{"formula": "hexagonal La₂O₃", "case": "defect pair of an aluminum dopant on a lanthanum site and a zirconium dopant on a lanthanum site, charge state +1, C1 symmetry, close to Cs", "xc": "RPBE at r2SCAN's lattice", "mean Al–O distance (defect Al to 4 O neighbours) [Å]": 1.810}